DFT results

crystal, space group, case, functional, remark, E_surf [J/m2]
orthorhombic LaTiGe2, "Cmcm, no. 63", "(001) facet, 6.2 Å film", SevenNet-l3i5 (machine-learned potential), -, 1.03
monoclinic Al2Si2O7, "C2/c, no. 15", "(001) facet, 4.4 Å film", MACE-MPA-0 (machine-learned potential), -, 1.40
orthorhombic hafnium germanate (HfGeO4), "Cmmm, no. 65", "(010) facet, 13.4 Å film", PET-OMAD-S (machine-learned potential), -, 1.19
AuAg, Pmmn, "(010) surface, 8.1 Å film", DFT (PBE), doubtful: it includes the strain energy of another functional's geometry, 0.80
orthorhombic titanium disilicide (TiSi2), "Immm, no. 71", "(010) facet, 11.9 Å film", RPBE, doubtful: it includes the strain energy of another functional's geometry, 1.63
tetragonal CoNiSi4, "P4/nmm, no. 129", "(100) facet, 7.5 Å film", DFT-LDA, -, 1.88
monoclinic ordered Mg0.6Zn0.4O, "C2/m, no. 12", "(100) facet, 13.1 Å film", PBE+D3, doubtful: it includes the strain energy of another functional's geometry, 2.93
monoclinic BaHgPb, "C2/m, no. 12", "(001) facet, 6.1 Å film", PET-OMAD-S (machine-learned potential), -, 0.37
hexagonal Ti3Sn, -, "(0001) facet, 7.1 Å film", AM05, doubtful: it includes the strain energy of another functional's geometry, 1.91
orthorhombic Ta2W3, "Fmmm, no. 69", "(010) facet, 4.6 Å film", DFT (PBEsol), -, 3.18
orthorhombic ordered Sn0.5Si0.5O2, "Cmmm, no. 65", "(010) facet, 6.4 Å film", DFT (PBEsol), -, 1.06
L11 NiCu, -, "(10-10) facet, 5.6 Å film", SevenNet-0 (machine-learned potential), -, 1.64